Computed values

crystal  space group  system  method  result
Co3Pd5  P4/mmm  -  BEEF-vdW  net spin moment 0.94 μB/atom
InGa3P4  P3m1  -3% biaxial strain in the (10-10) plane, other dimensions held  GAM  harmonic mean of the directional hole effective masses 0.391 m_e
GdPtSi  I4$_{1}$md  -  LDA+U+SOC  density of states N(E) averaged over approximately E$_{F}$ ± 0.2 eV 0.610 states/eV per atom; highest spin moment of any atom 6.881 Bohr magnetons; maximum absolute local orbital moment 0.007 Bohr magnetons
TaMoS$_{2}$Te$_{2}$  P3m1  -  PBEsol+DMFT  highest long-lived on-site d-electron moment in the paramagnetic (PM) phase 0.098 Bohr magnetons; largest instantaneous d-electron local moment 1.770 Bohr magnetons; ratio of the quasiparticle effective mass to the band mass 1.011